Simulation summary

Re randomly substituted for Al in Al in No. 225 (2.9 for every 100 atomic sites of the perfect crystal) was studied in PBEsol, where its root-mean-square displacement of the atoms from their lattice sites equals 0.07 Å and its largest principal strain against the perfect crystal at equal volume (in any cell, uncertain by up to 2 points) equals 0.5 %.